Simulation summary

| Crystal | Symmetry | Method | m_e* [m0] |
|---|---|---|---|
| KAg3Br4 | #221 | PBE | 0.22 |